Calculated properties

TaAgAl (Imma, #74) by EAM (force field) -> highest zone-centre vibration of the computed cell 417.2 cm⁻¹